Simulation summary

formula	symmetry	method	result
In2CrF4	I4/mmm	r2SCAN+rVV10	theoretical band gap 0.00 eV
HfWN2	P-6m2	PET-OMat-S (machine-learned potential)	incompressibility 307 GPa